free-standing wurtzite (P6_3mc) ZnO(11-20) slab with 10 cation layers, 1 O removed per 29 Å² of each surface, with 2 Cl added in place of each
functional: r2SCAN+rVV10
remark: not checked against measurements
vertical distance from cation layer 1 to cation layer 2, counted from the surface and averaged over the upper and lower faces: 1.778 Å
vertical distance from cation layer 2 to cation layer 3, counted from the surface and averaged over the upper and lower faces: 1.510 Å
vertical distance from cation layer 3 to cation layer 4, counted from the surface and averaged over the upper and lower faces: 1.678 Å
vertical distance from cation layer 4 to cation layer 5, counted from the surface and averaged over the upper and lower faces: 1.578 Å
vertical distance from cation layer 5 to cation layer 6, counted from the surface and averaged over the upper and lower faces: 1.647 Å

amorphous In-Ga oxide (In:Ga = 1:2), Ga atom (bonded to 5 O; 3.33 Å from the defect) at interstitial H (charge +1; as a hydroxyl; nearest metals Ga at 2.4 Å, Ga at 2.5 Å, In at 3.0 Å, Ga at 3.2 Å and Ga at 3.3 Å)
functional: LAK on r2SCAN geometries
remark: such values missed their lab check; a learned potential made the glass; includes a lasting rearrangement of the glass
gallium-71 quadrupolar coupling C_Q: 17.1 MHz

Ge(110):H (one H atop each top-layer Ge atom) at an added H coverage of 8.8 per nm², removal of one surface atom as GeH3(g), cell area 1.36 nm²
functional: rev-vdW-DF2//r2SCAN+rVV10
remark: not checked against measurements; a rebuilt layer, which a real surface needn't reach; an upper bound
E_rem, lowest value among the sites found, any ligands sourced from the surface: 2.53 eV

interfacial Co at coincident Ir(111)/w-AlN(000-1) (N-terminated), one solute per 0.77 nm² of interface, lattice-matched at 4:3 surface cells with a 30° twist, mismatch strain of 1% and 1% taken up by AlN
functional: DFT-r2SCAN
remark: not checked against measurements; an idealized interface, with no sites tried inside the AlN
solute segregation energy to the lowest-energy site from a substitutional site in bulk Ir (negative if bound): -0.27 eV

α-cristobalite SiO2(101) slab bearing 4.9 single silanols (≡Si-OH) per square nanometer of surface, band of the Si-O stretch of O bonded to Hf and Si (mixed with the Hf-O stretch of O bonded to Hf and Si; one mode per cell) at the reacting site after the step O-HfCl3* + H2 → O-HfHCl2* + HCl (earlier: HfCl4 binds at O-H and loses Cl as HCl), simulation cell of 1.6 nm²
functional: r2SCAN+rVV10
remark: such values missed their lab check in r2SCAN+rVV10; the product may have lower forms
harmonic frequency ω: 1029 1/cm
harmonic wavenumber after deuteration (H → D): 1032 1/cm

gaseous Cu(acac)(NMe3), name: (acetylacetonato)(trimethylamine)copper
functional: PBE0-D3(BJ)//ωB97X-D3(BJ)
remark: not checked against measurements; the double hybrid and the other functionals disagree
first vertical ionization energy: 6.52 eV
adiabatic ionization energy (AIE): 6.12 eV

SiH4(a) → SiH3(a) + H(a) on Si-terminated TaSi2(10-12) predosed to a coverage of 7.9 Br atoms/nm², A = 1.53 nm²
functional: RPBE//rev-vdW-DF2
remark: not checked against measurements; the surface itself rearranges; it may split as it lands; an adsorbed state may be short-lived; the layer has a lower arrangement that the search missed; may include a further rebuilding of the surface
reaction energy E_rxn, non-interacting separate adsorbates: 1.15 eV

rutile germanium oxide (P42/mnm, no. 136), Ag_Ge center, charge -1, spin 1, about D2h symmetry, nucleus: Ag with 6 O at 2.04 to 2.06 Å, part of the defect and with the most spin
functional: PBEsol on HSE06 geometries
remark: transition-metal guests' couplings missed their lab check; the orbital term is left out, and may be large
(A_∥ − A_iso)/2 for ¹⁰⁷Ag: 2.59 MHz

the reaction CH3CH2CH2* → CH3CH2CH* + H* on Al-terminated Ni2Al3(10-11)
functional: harmonic transition-state theory on RPBE//rev-vdW-DF2
log10 k_fwd (s⁻¹) at 200 °C: -1.4
log10 k_fwd (s⁻¹) at 300 °C: 1.1
log10 k_fwd (s⁻¹) at 400 °C: 2.8
300 °C reverse rate constant per site at unit coverages, log10(k/s⁻¹): 0.7

hydroxylated m-HfO2(-111) with 2.3 terminal and 2.3 bridging OH groups per nm², band of the antisymmetric Hf-O stretch of O bonded to three Hf (mixed with the antisymmetric Hf-O stretch of O bonded to two Hf; skeletal bend at Hf bonded to seven O; one mode per cell) at the reacting site after the step O-H* + O-Hf(OH)3* → (O)2Hf(OH)2* + H2O (earlier: HfCl4 binds at O-H and loses Cl as HCl, then H2O replaces the grafted group's Cl with OH, releasing HCl (three times)), simulation cell of 1.3 nm²
functional: DFT-PBEsol
remark: the product may have lower forms
average interatomic distance in the bonds that stretch: 1.973 Å

monoclinic arsenic(III) selenide, Ca_As center, site 4e (3 × Se, mean bond length 2.42 Å)
functional: DFT-HSE06
remark: a charge may not be stable; not checked against measurements
(3+/1+) transition level above the valence band: 0.11 eV
(3+/1+) transition level below the conduction band: 1.93 eV

the transition state of the gas-phase ligand exchange SiH3N(CH3)2 + SiF4 → SiH2FN(CH3)2 + SiHF3, singlet path
functional: ωB97X-D3(BJ)
imaginary frequency magnitude: 205 1/cm
Si-Si bond length, additional bond between the reaction partners: 2.79 Å
Si-Si Mayer index, additional bond between the reaction partners: 0.20
Hirshfeld fragment charge (first reactant): 0.20 e

interstitial H in amorphous In-Ga oxide (In:Ga = 2:1), mean over samples, Fermi level at the conduction band minimum, against ½H2
functional: HSE06 (relaxed in HSE06)
remark: a learned potential made the glass; the activation energy is too high, to judge by measurements
E_f + E_m (lowest formation energy, long-range migration barrier), q = +1: 0.10 eV

amorphous In-Ga-Zn oxide (In:Ga:Zn = 1:4:1), In atom (bonded to 5 O; 3.82 Å from the defect) at an O vacancy (charge +2; the missing O was bonded to 3 Ga; nearest metals Ga at 1.7 Å, Ga at 2.3 Å, Ga at 2.3 Å, Ga at 3.4 Å and Ga at 3.6 Å)
functional: LAK on r2SCAN geometries
remark: such values missed their lab check, which had only other elements; a learned potential made the glass
indium-115 quadrupolar coupling C_Q: -346 MHz

the reaction Ni(iPr-amd)2* → Ni(CH3CH(CH3)NC(CH3)NC(CH3)CH3)(iPr-amd)* + H* on Al/Ni-terminated NiAl(110) precovered with 2.4 CH3 per nm², 1.64 nm² cell, iPr-amd: N,N'-diisopropylacetamidinate
functional: harmonic transition-state theory on r2SCAN+rVV10//rev-vdW-DF2
remark: the same calculation in rev-vdW-DF2 missed its lab check on clean surfaces' barriers; the barrier may be far too high, as the path may not begin at the reactant's lowest pose; the surface itself rearranges; may be too fast, as any rise to the separated fragments isn't counted
log10 k_fwd (s⁻¹) at 200 °C: 0.0
log10 k_fwd (s⁻¹) at 300 °C: 2.5
log10 k_fwd (s⁻¹) at 400 °C: 4.3

amorphous In2O3, H atom (of a hydroxyl; nearest O at 0.978 and 2.55 Å; its O has In at 2.16 Å (which has 6 O), In at 2.19 Å (5 O), In at 2.63 Å (6 O); H at 1.60 Å) at two interstitial H from a split H2 (charge 0; as one H on metal and a hydroxyl; the metals nearest to either H are In at 1.9 Å, In at 2.1 Å, In at 2.6 Å, In at 2.6 Å and In at 3.1 Å)
functional: DFT-r2SCAN
remark: such values missed their lab check, which had only other elements; a learned potential made the glass; includes a lasting rearrangement of the glass
²H QCC (C_Q): 0.260 MHz
η_Q: 0.05

β-phase Ga2O3 (C2/m) at a doping level of 1.6×10²¹ cm⁻³ (Mn substituting for 4.17% of the Ga atoms), periodic supercell, dopant charge state q = 0, site next to 6 O, undoped r2SCAN cell parameters, site point group m, SOC not included
functional: HSE06 on r2SCAN geometries
remark: not checked against measurements; another form is close in energy, and other methods may prefer it
impurity potential seen by electrons 1.21 eV from E_C at a crystal momentum transfer of 0.67 Å⁻¹ (rms matrix element × V_cell): 38 eV Å³

C transport along the Σ11 (332)/[1-10] symmetric tilt grain boundary in face-centred cubic Cu
functional: DFT-r2SCAN
remark: this method missed its lab check
diffusion activation energy along [1-10], including any defect formation: 0.74 eV
diffusion activation energy along [11-3], including any defect formation: 1.72 eV
activation energy difference relative to bulk diffusion, along the easiest direction: -0.42 eV
segregation-corrected activation energy difference, Q_gb + E_seg − Q_bulk (easiest direction): -1.34 eV

InGaZnO4 (amorphous, bare surface), reaction SiCl4 → SiCl3* + Cl* (dissociative adsorption), simulation cell of area 1.16 nm²
functional: transition-state theory on HSE06-D3(BJ)//r2SCAN+rVV10
remark: r2SCAN+rVV10 missed its lab check on barriers; one patch of a glass that a learned potential made
log10 k for the surface reaction of the adsorbed reactant (k in s⁻¹, 100 °C): 8.6
log10 k for the surface reaction of the adsorbed reactant (k in s⁻¹, 200 °C): 9.4
log10 k for the surface reaction of the adsorbed reactant (k in s⁻¹, 300 °C): 9.8
log10 k for the surface reaction of the adsorbed reactant (k in s⁻¹, 400 °C): 10.2

beta-gallia (C2/m, no. 12), Ca_Ga–H_i pair, at the Ga site with 6 O neighbors (average distance 2.00 Å), spin moment 1 μB in the +1 charge state and 0 μB in the 0 charge state
functional: DD-r2SCAN
remark: the carrier changes its orbital on the way; the host also self-traps holes; from an extrapolated curve; such barriers missed their lab check, and real ones can be far lower
ΔE_b for hole capture, q = 0 (classical, from potential energy curves along the configuration coordinate): 0.00 eV

Y2O3(111) (bixbyite phase, fluorinated, 3.1 μ-F/nm²) + 4.1 adsorbed HF/nm², reaction HF(g) → HF(surface, split or whole), cell area 1.94 nm²
functional: r2SCAN+rVV10
remark: not checked against measurements; a rebuilt layer, which a real surface needn't reach
average reaction energy from zero to this coverage: -2.38 eV
mean energy of reaction for raising the coverage from 3.1 per nm² to this value: -2.14 eV

Si_3≡Si• + OH near the Al2O3/Si(001) interface, 0.6 Å deep in Si, interface 2, bottom Si(001)/Al2O3 interface
functional: DFT-r2SCAN
remark: one site in one model; the site was built around H, so may be tight; a lower structure may be missing; its depth differs with its charge; not checked against measurements
passivation ΔE referenced to molecular O2 and H2, midgap Fermi level of Si, negative if exothermic: -4.48 eV
ΔE_rxn for passivation (H2O in, 1/2 H2 out, E_F at Si midgap, neg. = exothermic): -1.99 eV

amorphous In-Ga-O with In:Ga = 3:1, O atom (bonded to 2 In and 1 Ga at 1.85 to 2.13 Å) (the lower in coupling of 2 such), defect-free quenched configuration #6
functional: DFT-r2SCAN
remark: such values missed their lab check; a learned potential made the glass
C_Q(¹⁷O): 4.95 MHz
η_Q: 0.71

amorphous Ga-Zn-O with Ga:Zn = 2:1, O atom (bonded to 2 Ga and 1 Zn; 3.87 Å from the defect) at an O vacancy with one H 2.6 Å away (charge -1; as H on metal; the missing O was bonded to 3 Ga; the metals nearest to the vacant site are Ga at 1.4 Å, Ga at 1.6 Å, Ga at 2.2 Å, Ga at 3.4 Å and Zn at 3.4 Å)
functional: HSE06 on r2SCAN geometries
remark: such values missed their lab check; a learned potential made the glass; metals trap two of the electrons
C_Q(¹⁷O): 5.28 MHz

aluminium nitride (AlN), Be_Al–V_N pair, charge +1, Cs symmetry, atom: the defect's Be, with 3 N as neighbours
functional: DFT-r2SCAN
Einstein frequency along the stiffest axis (all other atoms fixed): 673 1/cm
ν̃_E (intermediate-stiffness axis, all other atoms fixed): 651 1/cm
single-atom vibrational frequency in the softest direction with all other atoms frozen: 523 1/cm

gas-phase ion-pair formation e⁻ + Mo(vtms)(CO)4 → Mo(vtms)(CO)3⁻ (rearranged) + CO⁺ + e⁻, vtms: vinyltrimethylsilane
functional: PBE0-D3(BJ)//ωB97X-D3(BJ)
remark: not checked against measurements; a structure keeps a stray imaginary mode
0 K thermochemical threshold energy: 13.92 eV

trigonal Al3Pt2 (P-3m1, no. 164), free-standing [10-10] NW (diameter 0.44 nm), wire stoichiometry Al4Pt3, 7 atoms in the 1D unit cell
functional: DFT-r2SCAN
remark: not checked against measurements; partly reconstructed from the ideal cut
excess energy with respect to bulk at 0 K with metallic platinum as the reference for surplus atoms: 1.501 eV atom⁻¹
E_excess/A_nominal at 0 K (surplus atoms vs. metallic Pt): 1.67 J m-2

6-cation-layer rutile (P42/mnm) SnO2(110) slab in vacuum, 2×1 supercell, non-passivated, 2 In_Sn and 1 V_O in each 43 Å² cell, dopants placed in the interior (middle) layers
functional: r2SCAN+rVV10
remark: not checked against measurements; the k-mesh can miss a band edge
ionisation potential averaged over the two faces: 7.76 eV
EA (average of both surfaces): 6.64 eV
calculated bandgap (counting any surface states): 1.13 eV

gaseous GaBr3(SMe2), name: tribromo(dimethyl sulfide)gallium
functional: binary-encounter-Bethe (BEB) theory on G0W0 levels//ωB97X-D3(BJ)
remark: not checked against measurements
electron-impact ionisation rate coefficient for Maxwellian electrons at kT = 2 eV: 8.3e-16 m³/s
electron-impact ionisation rate coefficient for Maxwellian electrons at kT = 3 eV: 6.7e-15 m³/s
electron-impact ionisation rate coefficient for Maxwellian electrons at kT = 5 eV: 4.1e-14 m³/s
electron-impact ionisation rate coefficient for Maxwellian electrons at kT = 10 eV: 2e-13 m³/s

polar Pca2₁ phase of ZrO2 with 6.25 cat.% Sn, epitaxially strained to the (111) plane of the polar phase at +2% biaxial strain, in its own lowest-energy orientation, single Zr30Sn2O64 SQS
functional: HSE06 on r2SCAN+rVV10 geometries
remark: not checked against measurements
highest occupied level relative to that of the polar Pca2_1 film, aligned at the anions: 0.00 eV
ΔE_CBM vs polar Pca21 film (anion alignment): 0.00 eV

reaction Ti(N(CH3)2)2Cl2* + SiI3* → Ti(N(CH3)2)2Cl* + SiClI3* on Si-terminated C49-TiSi2(021) (axes a < c < b)
functional: harmonic transition-state theory on RPBE//rev-vdW-DF2
remark: the surface itself rearranges; an adsorbate has partly split; further bonds break past the saddle
log10(k_f/s⁻¹) at 200 °C, per site at unit coverages: 2.6
log10(k_f/s⁻¹) at 300 °C, per site at unit coverages: 4.4
log10(k_f/s⁻¹) at 400 °C, per site at unit coverages: 5.7

thermal ALD of iridium on Ir(111) with IrCl3 as the precursor and 1,3-cyclohexadiene as the co-reactant, doses: 10 Pa for 2 s then 100 Pa for 10 s, with 5 s purges, chd: 1,3-cyclohexadiene
functional: a mean-field microkinetic model on optB88-vdW//rev-vdW-DF2 (worse than guessing on published processes)
remark: this model missed its lab check; unlimited, CVD-like growth from an endless supply of gas
net number of Ir atoms deposited per unit area per cycle at 200 °C: 0.15 atoms/nm²